DFT results

At the r2SCAN+U level, Fr₂Ti₂O₅ in C2/m (T/K = 600) shows a frequency at which the normalised accumulated lattice thermal conductivity reaches 50% of 63 1/cm and a frequency at which the normalised accumulated lattice thermal conductivity reaches 90% of 541 1/cm.